HfSiO4 (P21), Fe substituting for Si (site 1 of 2), 1 in 4
functional: DFT-PBE
remark: doubtful: it includes the strain energy of another functional's geometry
ΔE$_{sub}$: 5.57 eV

GaAl$_{2}$N$_{3}$ (P3m1, #156), O$_{\mathrm{N}}$ (site 5 of 6), 1-in-24 replacement
functional: MACE-MPA-0 (machine-learned potential)
ΔE$_{sub}$: -2.08 eV

NbP (Imm2, #44), Sn$_{\mathrm{P}}$ (site 1 of 2), -3% (100) epitaxial strain, dopant fraction 1/18
functional: PET-OMAD-S (machine-learned potential)
ΔE$_{sub}$: 3.44 eV

Ga$_{2}$NAs (R3m, #160), S$_{\mathrm{N}}$, 1-in-7 replacement
functional: DFT-PBE
remark: doubtful: it includes the strain energy of another functional's geometry
ΔE$_{sub}$: -1.44 eV

ordered Ge$_{0.25}$Si$_{0.75}$ (C2/m, #12), Al$_{\mathrm{Ge}}$, 1-in-8 replacement
functional: DFT-PBE
remark: doubtful: it includes the strain energy of another functional's geometry
ΔE$_{sub}$: 0.72 eV

Al2GaB3N3P3 (P-62m), Si substituting for Al, 1 in 6
functional: PET-OMat-S+D3(BJ) (machine-learned potential)
ΔE$_{sub}$: -0.44 eV

NiGa$_{2}$S$_{4}$, Sn$_{\mathrm{Ga}}$ in a sheet, 1-in-8 replacement
functional: DFT-PBE
remark: not the ground state
ΔE$_{sub}$: 1.73 eV

TiPdSi2 (Pmn21), Al substituting for Si (next to 4 Pd, 4 Si and 3 Ti), 1 in 16
functional: DFT-PBE
remark: doubtful: it includes the strain energy of another functional's geometry
ΔE$_{sub}$: -0.68 eV